Relaxed structures from a DFT study of interstitial Si near the interface of SiO2 on Si3N4

They can include metastable forms and reference structures, such as a clean host or a free molecule. Learned potentials proposed many of the starting structures, and made any amorphous part.

A periodic cell (H11N81O75Si98, charge +2), relaxed in r2SCAN:
265
Lattice="11.3 0 0 0 11.3 0 0.0291 0.0511 25.4063" pbc="T T T"
O 6.29 10.148 0.127
Si 6.856 8.625 0.218
N 1.792 6.486 0.335
Si 3.213 9.752 0.314
O 10.488 10.59 0.326
O 9.004 5.891 0.364
N 10.715 7.873 0.425
Si 9.63 2.256 0.685
O 4.976 5.928 0.781
N 4.181 8.374 0.796
O 11.084 2.952 0.927
N 1.671 9.287 0.877
Si 1.154 2.022 1.059
Si 6.11 4.809 1.082
N 3.775 11.163 1.101
N 8.3 3.104 1.282
Si 3.471 3.838 1.328
Si 5.51 10.921 1.281
Si 10.009 6.621 1.401
N 6.265 1.047 1.624
O 2.55 2.549 1.688
N 5.08 3.521 1.727
N 9.263 0.879 1.836
N 6.621 7.969 1.808
Si 10.615 11.132 1.887
N 11.207 5.518 1.995
Si 1.527 6.144 1.956
Si 7.774 1.604 2.077
N 0.671 0.893 2.225
N 2.72 4.981 2.341
N 7.102 5.295 2.426
Si 5.026 8.421 2.356
Si 1.302 9.208 2.575
Si 5.518 2.168 2.729
Si 8.032 3.906 2.787
N 5.206 10.056 2.8
Si 7.392 6.939 2.934
N 9.148 7.118 2.892
H 10.27 9.058 2.94
N 10.979 9.781 2.866
Si 3.762 11.027 2.894
N 1.475 7.556 3.065
N 7.077 2.562 3.415
Si 10.977 4.631 3.446
H 3.638 6.865 3.448
N 2.381 10.195 3.523
N 4.312 1.274 3.653
N 0.876 3.446 3.746
N 9.485 3.866 3.727
N 4.396 7.492 3.674
Si 0.704 1.718 3.829
Si 2.381 4.26 3.852
H 9.711 1.863 4.07
N 10.461 1.316 4.464
Si 9.657 6.739 4.529
N 11.158 6.013 4.641
N 6.826 7.395 4.572
N 2.409 5.685 4.743
Si 1.336 6.936 4.706
N 1.952 1.168 4.915
N 3.435 3.544 5.002
Si 3.522 1.882 5.111
N 8.449 5.571 5.135
Si 5.242 7.223 5.137
Si 1.883 10.745 5.094
H 7.407 2.466 5.205
Si 9.027 4.025 5.439
N 0.32 10.449 5.69
Si 10.275 0.35 5.795
N 9.262 7.814 5.841
Si 7.787 6.867 5.913
N 8.056 2.72 5.965
Si 3.309 5.007 5.961
N 4.87 5.686 6.017
N 1.839 7.73 6.196
H 10.886 4.955 6.33
N 3.058 10.184 6.257
N 8.913 10.723 6.301
N 5.059 8.297 6.541
H 5.542 10.703 6.466
N 10.198 4.268 6.623
N 4.159 1.57 6.718
Si 3.344 8.555 6.763
Si 9.289 9.114 6.887
Si 4.264 11.166 6.994
N 10.726 0.883 7.345
N 2.281 5.202 7.392
Si 5.803 5.299 7.416
N 7.009 6.588 7.399
Si 0.362 10.678 7.388
Si 7.464 2.513 7.551
N 6.064 3.571 7.666
Si 1.813 6.831 7.723
Si 6.328 8.171 7.83
N 7.701 9.194 7.777
Si 7.988 10.925 7.777
N 6.799 0.895 7.953
N 10.755 9.325 7.958
Si 4.671 2.591 8.105
N 1.627 0.249 8.19
Si 10.252 3.813 8.224
N 0.587 3.184 8.298
N 3.142 7.75 8.306
Si 0.521 1.526 8.434
N 8.915 2.746 8.527
Si 1.954 4.092 8.642
N 4.211 10.888 8.738
N 4.906 5.581 8.83
N 3.277 3.141 8.936
N 0.592 6.991 8.967
N 8.871 11.215 9.248
Si 5.66 0.419 9.256
Si 0.227 8.643 9.296
Si 4.28 7.055 9.376
N 5.602 8.189 9.453
Si 2.597 11.009 9.467
Si 9.396 1.522 9.625
N 10.21 4.88 9.569
H 5.268 5.028 9.597
N 5.112 1.908 9.752
N 1.671 9.6 9.905
N 11.08 1.328 10.025
H 9.292 5.05 9.954
N 1.672 4.827 10.197
Si 0.225 5.76 10.191
N 6.453 10.705 10.352
Si 3.591 2.349 10.459
N 2.422 1.047 10.738
Si 8.03 11.236 10.715
Si 5.83 9.19 10.814
N 10.843 8.748 10.881
N 8.422 1.637 11.044
N 3.79 6.55 10.959
H 8.746 7.09 11.033
Si 2.899 5.069 11.35
Si 0.663 0.919 11.404
Si 1.092 9.286 11.471
Si 9.942 7.576 11.736
N 3.734 3.57 11.778
N 11.119 6.283 11.831
N 4.392 9.274 11.85
O 6.957 8.766 11.972
Si 3.626 7.753 12.146
N 0.919 10.728 12.337
N 8.634 10.828 12.328
N 1.944 8.07 12.39
Si 9.066 1.212 12.533
N 10.744 1.641 12.678
O 2.207 5.466 12.783
Si 1.099 6.642 12.924
Si 7.383 9.946 13.04
N 6.035 11.072 13.108
O 5.699 4.74 13.347
N 9.602 8.214 13.3
Si 4.557 10.228 13.321
Si 4.483 3.584 13.367
N 4.531 7.129 13.518
H 10.136 9.064 13.46
O 3.243 11.118 13.649
O 5.339 2.258 13.716
O 7.958 1.794 13.782
Si 5.941 6.253 13.812
O 7.509 6.713 13.844
Si 1.663 10.74 13.869
Si 6.4 1.126 14.061
Si 0.109 1.894 14.2
O 1.217 3.056 14.25
Si 8.455 3.843 14.293
O 0.801 6.878 14.518
Si 8.451 7.96 14.517
O 0.842 0.539 14.708
O 3.581 3.809 14.727
O 1.561 9.392 14.733
N 7.54 9.407 14.685
N 4.854 9.408 14.9
Si 4.425 7.787 15.079
O 10.232 2.294 15.265
Si 2.239 3.28 15.508
O 7.449 4.347 15.472
Si 1.523 7.969 15.486
O 6.342 0.46 15.554
O 5.736 6.539 15.551
Si 6.246 10.105 15.684
O 3.062 7.47 15.827
O 9.13 7.708 15.95
O 2.431 1.846 16.286
O 1.513 4.335 16.537
Si 6.721 5.435 16.502
O 10.5 5.742 16.826
Si 10.238 2.006 16.891
O 0.846 8.173 16.919
O 8.728 1.558 17.136
O 0.076 0.953 17.264
O 5.599 4.71 17.32
Si 9.36 6.792 17.269
O 6.057 9.764 17.264
Si 1.685 0.853 17.396
O 7.856 6.111 17.387
O 1.956 10.534 17.444
Si 0.213 4.66 17.494
O 10.574 3.359 17.662
Si 1.208 9.236 18.12
O 4.625 2.664 18.358
O 6.845 0.534 18.58
Si 7.95 1.662 18.552
Si 5.758 3.771 18.646
Si 5.8 10.638 18.649
O 7.234 3.106 18.667
O 9.711 7.508 18.667
O 11.072 9.714 18.698
O 4.36 0.057 18.804
O 2.23 1.479 18.783
O 0.588 5.166 18.952
Si 3.797 1.536 19.183
O 2.071 8.418 19.227
Si 9.997 8.857 19.567
O 9.053 1.374 19.671
O 8.562 9.55 19.776
O 5.657 4.764 19.889
O 6.037 9.75 19.973
O 3.813 6.606 20.189
Si 2.496 7.501 20.526
Si 0.76 4.992 20.562
O 3.929 2.057 20.694
O 1.88 3.829 20.71
Si 7.387 9.806 20.889
Si 4.851 5.642 20.994
O 1.325 6.46 20.997
O 10.654 8.753 21.047
Si 8.974 0.962 21.244
O 10.67 4.548 21.312
Si 3.164 3.237 21.508
O 7.656 11.31 21.484
O 10.245 0.049 21.608
O 2.906 8.497 21.736
O 4.099 4.508 21.875
O 5.846 6.516 21.891
O 8.972 2.408 21.969
O 7.321 8.684 22.039
Si 10.864 9.961 22.154
O 1.135 10.294 22.368
Si 10.049 3.532 22.467
O 2.685 2.486 22.825
Si 6.821 7.365 22.871
O 11.296 2.654 22.98
Si 2.203 9.243 22.982
O 8.093 6.443 23.273
O 10.137 9.458 23.493
Si 1.41 2.936 23.683
O 9.323 4.284 23.706
O 1.439 4.622 23.721
O 1.283 8.175 23.789
O 3.666 6.534 23.978
O 3.232 9.868 24.069
Si 8.328 5.333 24.446
N 6.096 7.772 24.367
Si 2.521 5.508 24.571
H 9.536 1.804 24.726
O 1.509 1.876 24.906
O 6.905 4.76 25.02
Si 4.685 7.166 25.116
Si 9.949 9.27 25.087
O 3.323 4.236 25.184
O 8.428 8.875 25.317
Si 1.071 8.009 25.381

A periodic cell (H11N81O75Si98, charge +2), relaxed in r2SCAN:
265
Lattice="11.3 0 0 0 11.3 0 0.0291 0.0511 25.4063" pbc="T T T"
O 6.291 10.151 0.13
Si 6.858 8.632 0.229
N 1.782 6.476 0.327
Si 3.204 9.746 0.311
O 10.486 10.588 0.303
O 9.008 5.879 0.352
N 10.704 7.867 0.4
Si 9.62 2.254 0.678
O 4.971 5.928 0.781
N 4.174 8.373 0.803
O 11.077 2.949 0.912
N 1.662 9.278 0.866
Si 1.145 2.018 1.05
Si 6.106 4.809 1.081
N 3.766 11.159 1.09
N 8.293 3.105 1.277
Si 3.466 3.832 1.317
Si 5.502 10.922 1.278
Si 10.004 6.617 1.396
N 6.257 1.05 1.612
O 2.547 2.54 1.667
N 5.075 3.52 1.718
N 9.253 0.873 1.817
N 6.622 7.972 1.815
Si 10.608 11.126 1.87
N 11.201 5.513 1.99
Si 1.521 6.138 1.953
Si 7.766 1.603 2.068
N 0.663 0.886 2.21
N 2.711 4.971 2.33
N 7.1 5.293 2.421
Si 5.023 8.423 2.365
Si 1.295 9.199 2.568
Si 5.51 2.167 2.723
Si 8.028 3.902 2.788
N 10.97 9.773 2.846
N 5.199 10.06 2.796
Si 7.389 6.935 2.943
N 9.145 7.112 2.89
H 10.259 9.054 2.937
Si 3.751 11.026 2.886
N 1.471 7.549 3.064
N 7.07 2.558 3.407
Si 10.974 4.621 3.444
H 3.626 6.882 3.462
N 2.375 10.187 3.512
N 4.3 1.272 3.637
N 0.873 3.432 3.736
N 9.483 3.854 3.725
N 4.399 7.492 3.683
Si 0.698 1.702 3.824
Si 2.378 4.249 3.845
H 9.707 1.849 4.074
N 10.456 1.291 4.453
Si 9.652 6.726 4.532
N 11.156 6.002 4.637
N 6.824 7.386 4.581
N 2.41 5.675 4.732
Si 1.336 6.926 4.712
N 1.948 1.15 4.907
N 3.43 3.531 4.993
Si 3.516 1.868 5.104
N 8.439 5.556 5.124
Si 1.884 10.724 5.093
H 7.402 2.455 5.204
Si 5.24 7.217 5.152
Si 9.023 4.014 5.441
N 0.319 10.418 5.681
Si 10.273 0.32 5.784
Si 7.782 6.847 5.925
N 9.262 7.786 5.854
N 8.054 2.706 5.961
Si 3.306 4.993 5.955
N 4.862 5.677 6.028
N 1.846 7.709 6.206
N 3.062 10.158 6.248
H 10.872 4.959 6.339
N 8.915 10.691 6.295
H 5.554 10.683 6.427
N 10.186 4.27 6.63
N 5.061 8.284 6.559
N 4.166 1.543 6.695
Si 3.348 8.534 6.786
Si 9.29 9.087 6.9
Si 4.28 11.14 6.969
N 10.729 0.861 7.327
N 2.277 5.178 7.38
Si 5.787 5.283 7.437
N 7.002 6.564 7.41
Si 0.357 10.651 7.381
Si 7.46 2.496 7.549
N 6.056 3.554 7.661
Si 1.822 6.804 7.73
N 7.699 9.171 7.78
Si 7.987 10.905 7.768
N 6.798 0.875 7.94
Si 6.326 8.148 7.855
N 10.762 9.301 7.969
Si 4.67 2.559 8.087
N 1.619 0.216 8.183
Si 10.247 3.797 8.228
N 0.581 3.165 8.29
N 3.151 7.711 8.327
Si 0.519 1.504 8.42
N 8.913 2.73 8.52
Si 1.954 4.069 8.629
N 4.219 10.854 8.711
N 3.261 3.094 8.897
N 4.895 5.557 8.862
N 0.591 6.967 8.96
Si 5.664 0.386 9.248
N 8.877 11.194 9.226
Si 0.248 8.62 9.306
Si 4.282 7.034 9.433
Si 2.607 10.971 9.445
N 5.604 8.164 9.479
Si 9.384 1.502 9.62
N 10.217 4.855 9.581
H 5.288 5.012 9.622
N 5.1 1.874 9.728
N 1.703 9.562 9.912
N 11.074 1.313 10.012
H 9.309 4.994 10
N 1.694 4.821 10.18
Si 0.239 5.739 10.186
N 6.456 10.673 10.341
Si 3.572 2.308 10.421
N 2.421 1 10.707
Si 8.044 11.198 10.702
Si 5.85 9.158 10.848
N 10.897 8.709 10.901
N 8.417 1.604 11.029
N 3.826 6.522 11.037
H 8.782 7.068 11.018
Si 0.68 0.895 11.365
Si 2.914 5.034 11.352
Si 1.149 9.249 11.49
N 3.665 3.487 11.734
Si 9.964 7.555 11.74
N 11.15 6.259 11.834
N 4.441 9.21 11.931
O 7.013 8.752 11.962
Si 3.744 7.665 12.312
N 0.88 10.721 12.315
N 8.687 10.779 12.282
Si 9.052 1.192 12.531
N 2.013 8.056 12.469
N 10.731 1.703 12.674
O 2.219 5.431 12.794
O 5.648 4.738 12.896
Si 1.133 6.627 12.915
Si 7.416 9.944 13.027
N 6.071 11.075 13.096
Si 4.569 3.544 13.232
N 9.622 8.177 13.303
Si 4.571 10.264 13.34
H 10.143 9.034 13.465
O 5.438 2.258 13.638
O 3.187 11.101 13.621
N 4.669 7.052 13.736
O 8.072 1.649 13.784
Si 1.605 10.762 13.845
Si 6.019 5.969 13.871
O 7.488 6.723 13.858
Si 6.516 1.145 14.021
Si 0.159 1.991 14.134
O 1.288 3.133 14.196
O 0.763 6.827 14.52
Si 8.423 7.924 14.476
O 3.679 3.764 14.648
O 0.817 0.628 14.672
N 7.582 9.407 14.686
O 1.314 9.454 14.735
N 4.84 9.543 14.91
Si 10.111 4.598 15.076
Si 4.499 7.915 15.219
O 6.224 5.153 15.285
O 10.464 2.759 15.417
Si 2.368 3.245 15.436
Si 1.465 8.008 15.433
O 6.411 0.509 15.532
Si 6.28 10.161 15.649
O 3.001 7.647 15.74
O 9.207 7.557 15.879
O 2.478 1.802 16.21
O 5.578 7.367 16.334
O 1.575 4.282 16.52
O 10.378 5.346 16.692
Si 6.256 5.934 16.689
O 0.803 8.101 16.901
Si 10.346 2.036 17.007
O 0.11 0.878 17.141
O 8.8 1.72 17.097
Si 9.227 6.713 17.232
O 6.143 9.877 17.246
Si 1.736 0.797 17.327
O 7.776 6.034 17.327
O 1.961 10.478 17.437
Si 0.387 4.537 17.601
O 5.407 5.077 17.708
O 10.847 3.221 17.961
Si 1.21 9.16 18.092
O 4.648 2.754 18.338
Si 7.951 1.782 18.501
O 6.86 0.652 18.564
O 7.24 3.232 18.561
O 9.756 7.361 18.595
Si 5.834 10.727 18.598
O 4.382 0.133 18.738
O 2.242 1.505 18.688
Si 5.752 3.878 18.727
O 11.062 9.622 18.671
O 0.598 5.336 18.934
Si 3.81 1.602 19.119
O 2.084 8.363 19.209
Si 9.992 8.754 19.529
O 9.071 1.444 19.602
O 8.533 9.4 19.701
O 6.039 9.824 19.921
O 5.714 4.6 20.154
O 3.838 6.548 20.203
Si 2.541 7.482 20.524
O 3.89 2.097 20.643
O 1.845 3.843 20.626
Si 0.754 5.037 20.576
Si 7.387 9.775 20.826
O 1.347 6.474 21.034
O 10.624 8.687 21.02
Si 4.834 5.596 21.09
Si 9.013 0.955 21.163
O 10.654 4.565 21.277
O 7.719 11.277 21.39
Si 3.103 3.239 21.482
O 10.281 11.317 21.489
O 2.945 8.485 21.726
O 8.986 2.386 21.918
O 3.973 4.522 21.95
O 5.804 6.507 21.966
O 7.278 8.678 21.996
Si 10.861 9.929 22.102
O 1.137 10.244 22.306
Si 10.023 3.537 22.439
O 2.6 2.442 22.757
Si 6.807 7.382 22.887
O 11.264 2.673 22.971
Si 2.21 9.222 22.966
O 8.093 6.475 23.275
O 10.13 9.476 23.458
Si 1.382 2.932 23.675
O 9.277 4.29 23.655
O 1.438 4.617 23.704
O 1.28 8.163 23.774
O 3.661 6.541 23.982
O 3.22 9.861 24.061
Si 8.313 5.346 24.436
N 6.091 7.786 24.38
Si 2.52 5.504 24.564
H 9.521 1.817 24.713
O 1.496 1.873 24.891
O 6.895 4.77 25.01
Si 4.68 7.17 25.125
Si 9.947 9.271 25.06
O 3.322 4.229 25.169
O 8.424 8.88 25.29
Si 1.065 8 25.37

A periodic cell (H11N81O75Si98, charge +4), relaxed in r2SCAN:
265
Lattice="11.3 0 0 0 11.3 0 0.0291 0.0511 25.4063" pbc="T T T"
O 6.303 10.144 0.106
Si 6.89 8.631 0.211
N 1.82 6.486 0.314
Si 3.219 9.74 0.271
O 10.532 10.596 0.305
O 8.989 5.903 0.384
N 10.734 7.877 0.404
Si 9.658 2.253 0.645
O 4.984 5.956 0.808
N 4.196 8.377 0.785
O 11.093 2.965 0.94
N 1.69 9.275 0.859
Si 1.161 2.03 1.054
Si 6.104 4.817 1.067
N 3.786 11.152 1.082
N 8.311 3.085 1.228
Si 5.522 10.928 1.238
Si 3.481 3.835 1.307
Si 10.033 6.627 1.374
N 6.267 1.049 1.594
O 2.563 2.547 1.683
N 5.089 3.527 1.722
N 9.283 0.874 1.833
N 6.647 7.99 1.829
Si 1.559 6.153 1.931
Si 10.64 11.127 1.857
Si 7.785 1.594 2.028
N 11.233 5.538 1.978
N 0.676 0.901 2.227
N 2.736 4.979 2.325
Si 5.033 8.408 2.34
N 7.113 5.284 2.414
Si 1.321 9.204 2.553
Si 5.533 2.175 2.706
Si 8.047 3.889 2.718
N 10.998 9.779 2.848
N 5.194 10.061 2.756
Si 7.425 6.916 2.905
N 9.169 7.095 2.909
H 10.287 9.057 2.908
Si 3.759 11.055 2.875
N 1.515 7.561 3.056
N 7.102 2.554 3.373
Si 11.001 4.645 3.413
H 3.687 6.854 3.457
N 2.393 10.207 3.494
N 4.323 1.279 3.628
N 0.887 3.458 3.746
N 9.486 3.906 3.674
N 4.448 7.481 3.684
Si 0.71 1.727 3.823
Si 2.401 4.265 3.834
H 9.695 1.549 3.861
N 10.465 1.35 4.481
Si 9.71 6.76 4.536
N 11.199 6.018 4.636
N 6.886 7.251 4.6
N 2.454 5.694 4.725
Si 1.381 6.945 4.696
N 1.96 1.166 4.907
N 3.444 3.539 4.992
Si 3.535 1.876 5.092
Si 1.908 10.737 5.076
H 7.397 2.418 5.155
Si 5.269 7.157 5.15
N 8.563 5.541 5.273
Si 9.054 3.908 5.363
N 0.345 10.413 5.667
Si 10.297 0.316 5.77
N 8.046 2.669 5.917
N 9.289 7.81 5.853
Si 3.321 4.993 5.953
N 4.889 5.663 6.039
Si 7.843 6.855 5.99
H 10.939 4.896 6.222
N 1.876 7.731 6.194
N 3.121 10.163 6.197
N 8.932 10.699 6.286
H 5.606 10.665 6.37
N 10.241 4.224 6.546
N 5.1 8.248 6.549
N 4.211 1.544 6.668
Si 3.373 8.55 6.757
Si 9.323 9.11 6.908
Si 4.341 11.142 6.929
N 10.755 0.857 7.314
N 2.291 5.205 7.363
N 7.034 6.562 7.443
Si 0.393 10.642 7.363
Si 7.47 2.483 7.517
Si 5.82 5.275 7.454
N 6.082 3.554 7.64
Si 1.84 6.833 7.722
N 7.722 9.17 7.766
Si 7.993 10.902 7.758
N 6.815 0.871 7.922
Si 6.368 8.142 7.9
N 10.773 9.319 7.958
N 1.686 0.211 8.108
Si 4.677 2.573 8.063
N 0.576 3.187 8.214
Si 10.244 3.815 8.195
N 3.2 7.726 8.304
Si 0.594 1.505 8.354
N 8.951 2.711 8.445
Si 1.956 4.1 8.609
N 4.274 10.84 8.662
N 3.253 3.104 8.862
N 4.92 5.567 8.858
N 0.602 6.996 8.928
Si 5.676 0.406 9.237
N 8.874 11.175 9.229
Si 0.249 8.641 9.303
Si 4.313 7.041 9.449
Si 2.661 10.95 9.386
Si 9.493 1.457 9.503
N 10.183 4.918 9.492
N 5.648 8.175 9.509
H 5.272 5.006 9.627
N 5.114 1.903 9.688
N 11.18 1.274 9.932
H 9.284 4.992 9.949
N 1.726 9.562 9.862
N 1.641 4.834 10.133
Si 0.203 5.783 10.163
Si 3.595 2.33 10.401
N 6.454 10.74 10.376
N 2.514 0.966 10.637
Si 8.04 11.28 10.72
N 8.568 1.669 10.946
N 10.907 8.741 10.89
Si 5.893 9.189 10.89
N 3.813 6.493 11.008
H 8.746 7.169 11.004
Si 0.842 0.857 11.29
Si 2.851 5.04 11.319
Si 1.194 9.22 11.465
N 3.577 3.5 11.707
N 11.101 6.296 11.794
Si 9.928 7.617 11.756
N 4.481 9.147 11.934
O 7.08 8.912 12.002
Si 9.406 1.23 12.32
Si 3.747 7.604 12.316
N 0.978 10.698 12.264
N 2.022 8.013 12.414
N 8.682 10.938 12.35
N 11.065 1.713 12.505
O 2.138 5.406 12.745
Si 1.081 6.623 12.914
O 5.604 4.596 12.984
Si 7.413 10.079 13.133
N 6.016 11.143 13.194
Si 4.347 3.578 13.294
N 9.549 8.226 13.317
Si 4.577 10.165 13.359
H 10.242 8.892 13.643
O 3.239 11.055 13.592
O 4.859 2.107 13.695
N 4.606 6.924 13.717
O 7.395 6.791 13.826
Si 1.675 10.703 13.817
Si 6.008 5.894 13.899
Si 0.276 1.927 14.092
Si 5.93 1.127 14.32
Si 8.723 2.096 14.274
O 1.051 3.244 14.455
O 0.702 6.875 14.479
Si 8.346 7.96 14.517
O 0.95 0.6 14.64
O 7.233 2.14 14.679
O 3.484 3.937 14.67
O 1.366 9.408 14.69
N 7.507 9.489 14.749
N 4.769 9.376 14.886
O 10.124 2.119 15.16
Si 4.421 7.757 15.218
O 6.315 5.109 15.297
Si 1.423 7.978 15.454
Si 2.242 3.424 15.593
O 5.869 0.362 15.734
O 2.934 7.51 15.756
Si 6.103 10.013 15.764
O 9.058 7.725 15.939
O 2.422 1.942 16.293
O 5.546 7.281 16.301
O 1.589 4.497 16.636
Si 6.322 5.899 16.714
O 10.459 5.799 16.844
O 0.771 8.212 16.898
Si 10.258 1.973 16.972
O 8.736 1.565 17.127
O 0.11 0.932 17.192
Si 9.254 6.806 17.257
Si 1.737 0.874 17.385
O 7.786 6.094 17.381
O 6.018 9.729 17.357
O 1.974 10.552 17.428
O 10.64 3.391 17.488
Si 0.21 4.766 17.492
O 5.425 5.016 17.674
Si 1.207 9.242 18.098
O 4.64 2.715 18.368
Si 7.899 1.71 18.546
O 6.835 0.554 18.579
O 7.214 3.165 18.571
O 9.647 7.55 18.643
Si 5.743 3.849 18.729
O 11.088 9.739 18.712
Si 5.776 10.659 18.685
O 4.349 0.102 18.84
O 2.234 1.517 18.775
O 0.477 5.161 18.999
Si 3.807 1.592 19.189
O 2.088 8.398 19.183
Si 9.976 8.878 19.54
O 9.032 1.446 19.651
O 8.557 9.604 19.78
O 6.019 9.807 20.034
O 5.708 4.605 20.142
O 3.85 6.575 20.195
Si 2.53 7.49 20.483
Si 0.737 5.014 20.591
O 3.922 2.115 20.701
O 1.838 3.833 20.729
Si 7.391 9.842 20.901
O 1.349 6.473 20.988
O 10.631 8.762 21.03
Si 4.844 5.616 21.07
Si 8.977 0.994 21.225
O 10.661 4.592 21.378
O 7.671 0.045 21.5
Si 3.132 3.261 21.525
O 10.258 0.081 21.572
O 2.925 8.5 21.698
O 5.829 6.528 21.95
O 8.967 2.432 21.969
O 3.996 4.561 21.973
O 7.338 8.708 22.053
Si 10.86 9.98 22.11
O 1.135 10.296 22.346
Si 10.038 3.545 22.485
O 2.66 2.462 22.822
Si 6.845 7.382 22.861
Si 2.21 9.241 22.93
O 11.269 2.648 23.01
O 8.116 6.461 23.283
O 10.139 9.483 23.469
Si 1.395 2.917 23.677
O 1.436 4.604 23.747
O 9.318 4.269 23.753
O 1.298 8.173 23.76
O 3.689 6.539 23.972
O 3.239 9.859 24.041
Si 8.329 5.343 24.444
N 6.133 7.767 24.387
Si 2.545 5.497 24.542
H 9.588 1.757 24.705
O 1.506 1.86 24.911
O 6.9 4.777 25.02
Si 4.707 7.162 25.1
Si 9.975 9.283 25.052
O 3.367 4.242 25.169
Si 1.088 7.995 25.342
O 8.463 8.905 25.362
